Calculated properties

| formula | space group | system | functional | ionization energy [eV] |
|---|---|---|---|---|
| gallium arsenide | - | slab cut parallel to the (110) plane, about 8 Å thick, with N for the outermost As | PBEsol | 5.0 |
| KVSe2 | No. 15 | (001) slab, 5.2 Å film | optB88-vdW | 4.2 |
| La2SSe2 | No. 187 | (11-20) slab, 7.0 Å film | PBEsol | 3.3 |
| R8 germanium | - | (11-20) slab, 12.3 Å film, hydrogen-capped | PBE | 4.2 |
| BAl2P2As | No. 44 | (100) slab, 3.7 Å film | r2SCAN | 6.0 |
| Pb2SSe | No. 166 | (11-20) slab, 8.6 Å film | PBE | 4.7 |
| hafnium titanate | No. 18 | (010) slab, 10.1 Å film | rev-vdW-DF2 | 7.0 |
| BeZn2SSe2 | No. 156 | (11-20) slab, 3.8 Å film | r2SCAN | 6.4 |